reaction Ru(dmbd)(CO)3* + O* → Ru(dmbd)(CO)2* + CO2* on Ru(0001) precovered with 7.5 O per nm², 1.59 nm² cell, dmbd: 2,3-dimethylbutadiene | r2SCAN+rVV10//rev-vdW-DF2 (remark: the same calculation in rev-vdW-DF2 missed its lab check on clean surfaces' barriers; an adsorbed state may be short-lived; the barrier may be too high, as the path starts above the reactants' lowest state; only an estimate, as no saddle converged) | transition-state energy relative to the separately adsorbed reactants 3.19 eV
bcc Mo(110)/O (14.2 atoms/nm²)/bcc Mo(110) interface, from bottom to top, no twist between close-packed directions | r2SCAN (remark: an idealized interface) | net Bader charge per unit area of the O -16.7 e/nm²